Computed values

compound	system	functional	remark	segregation energy at the preferred site with respect to the substitutional position in bulk Mo (negative = exothermic) [eV]
Ar at the Σ5 (210)[001] symmetric tilt grain boundary in bcc Mo	one solute atom per 0.89 nm²	DFT-PBEsol	the same calculation in r2SCAN missed its lab check	-1.79